First-principles data

TaB2 (P6/mmm), F trapped at a vacancy of B, F next to 1 B
functional: r2SCAN
remark: not checked against measurements; the real crystal is probably full of vacancies, unlike this ideal one
vacancy trapping energy of interstitial fluorine neglecting zero-point energy (positive when trapping is favorable): 1.82 eV
binding energy E_b between the vacancy and the F interstitial (zero-point vibrations included, positive if binding is favourable): 1.83 eV

RuO2 (P42/mnm), F trapped at a vacancy of Ru, F next to 2 Ru and 2 O, host O displaced off the lattice sites
functional: r2SCAN+rVV10 on rescaled r2SCAN geometries
remark: not checked against measurements; run without spin, though r2SCAN would give the crystal moments
vacancy trapping energy of interstitial fluorine neglecting zero-point energy (positive when trapping is favorable): 2.10 eV
zero-point-corrected vacancy binding energy E_bind of interstitial F (ZPE from r2SCAN, positive when binding is favorable): 2.11 eV